First-principles data

| Formula | Space group | Functional | Cell volume per atom [Å³ per atom] |
|---|---|---|---|
| Mg₁₅Zn₄O₁₉ | #148 | HSE06 | 9.4 |
| K₃Zn₄InF₁₂ | #229 | r2SCAN+rVV10 | 13.2 |